- TiCrC2 [R-3m], +1.5% (0001) biaxial strain, out-of-plane dimension fixed: DFT-PBEsol density of states within about 0.2 eV of the Fermi level 0.538 states/eV per atom, mean Fermi velocity 2.683 10⁵ m/s, mean in-plane stress, positive in tension 10.44 GPa
- W2GeSi3 [Amm2], +1.5% biaxial strain in the (100) plane: DFT-PBEsol density of states within about 0.2 eV of the Fermi level 0.139 states/eV per atom, energy relative to the unstrained cell 9.751 meV/atom, mean in-plane stress, positive in tension 7.697 GPa
- Au2In [P63/mmc], at 5 GPa: DFT-PBE density of states within about 0.2 eV of the Fermi level 0.256 states/eV per atom
- δ-Ni5Ga3: DFT-PBE density of states within about 0.2 eV of the Fermi level 0.499 states/eV per atom
- FeSnS3 [R3m]: r2SCAN+rVV10 (remark: not the ground state) density of states within about 0.2 eV of the Fermi level 0.451 states/eV per atom, spin polarisation near the Fermi level -60.69 %, largest spin moment on one atom 1.611 μB
- V3Se4S2, 2D sheet: PW91 density of states within about 0.2 eV of the Fermi level 0.587 states/eV per atom, spin polarisation near the Fermi level -6.74 %, largest spin moment on one atom 0.394 μB
- Be2TaVC2 [P-6m2], (10-10) plane strained biaxially by +0.75%: DFT (r2SCAN) density of states within about 0.2 eV of the Fermi level 0.454 states/eV per atom
- InSnTe2 [P4/mmm], (001) plane strained biaxially by -0.5%: DFT (r2SCAN) density of states within about 0.2 eV of the Fermi level 0.392 states/eV per atom, mean Fermi velocity 6.257 10⁵ m/s, energy relative to the unstrained cell 0.660 meV/atom, mean in-plane stress, positive in tension -0.395 GPa
- Hf2ZrCN2 [P-3m1]: DFT-PBEsol density of states within about 0.2 eV of the Fermi level 0.275 states/eV per atom
- SrAl4 [I4/mmm], (100) plane strained biaxially by +0.8%: DFT-PBEsol density of states within about 0.2 eV of the Fermi level 0.269 states/eV per atom, energy relative to the unstrained cell 0.800 meV/atom, mean in-plane stress, positive in tension 0.796 GPa
- TaWC2 [R-3m], uniaxial strain ε = -1.2% along [1-100]: DFT-PBE (remark: doubtful: the k-mesh, or the interpolation on it, may be too coarse) density of states within about 0.2 eV of the Fermi level 0.379 states/eV per atom
- NbNiSi [F-43m], -2.25% biaxial strain in the (111) plane, other dimensions held: DFT (LDA) density of states within about 0.2 eV of the Fermi level 0.851 states/eV per atom, mean Fermi velocity 3.369 10⁵ m/s, energy relative to the unstrained cell 22.62 meV/atom, mean in-plane stress, positive in tension -11.56 GPa
- ZrNbN2 [P-6m2], +4.5% uniaxial strain along [11-20]: PW91 density of states within about 0.2 eV of the Fermi level 0.444 states/eV per atom, mean Fermi velocity 4.112 10⁵ m/s
- CdNiTe2 [R-3m], fixed MnNiTe2 cell: DFT-PBE density of states within about 0.2 eV of the Fermi level 0.486 states/eV per atom, mean Fermi velocity 6.977 10⁵ m/s
- CuSnO3 [C2/m]: DFT-PBEsol density of states within about 0.2 eV of the Fermi level 0.318 states/eV per atom, spin polarisation near the Fermi level -99.66 %, largest spin moment on one atom 0.604 μB
- TaNbCo6 [P4/mmm], -1% uniaxial strain along [100]: DFT-PBE density of states within about 0.2 eV of the Fermi level 0.915 states/eV per atom